Task: estimate the r²SCAN+rVV10 result for the reaction Hf-O + HCl → Hf-Cl + H-O of one molecule with one Hf-O bond in amorphous Hf2Si2O5N2 (at one 2.04 Å bond picked for a low transition state, with the attacked Hf bonded to 2 N and 3 O, and the leaving O to 3 Hf at angles of 100° and 143° to the bond, in the product) (remark: a learned potential made the glass; the molecule splits at another bond first; the attacked bond doesn't fully break).
Answer: Bader charge on Hf at the site of attack 2.54 e, net Bader charge on the departing O -1.34 e, net Bader charge on the reacting molecule's Cl -0.72 e and net Bader charge on the transferring H 0.65 e